{"compound": "Cd3PbS4", "space_group": "Cm", "system": "+1% biaxial strain in the (100) plane", "method": "DFT-LDA", "calculated bandgap [eV]": 0.91}
{"compound": "F6InNb", "space_group": "Fm-3m", "method": "RS-DDH", "calculated bandgap [eV]": 6.50}
{"compound": "Mg6O8Ti", "space_group": "Fm-3m", "system": "-1.5% uniaxial strain along [001]", "method": "DFT-LDA", "calculated bandgap [eV]": 3.65}
{"compound": "CuInSn2", "space_group": "P4/mmm", "system": "on the lattice of Ag2CuIn", "method": "HSE06 hybrid DFT", "calculated bandgap [eV]": 0.00}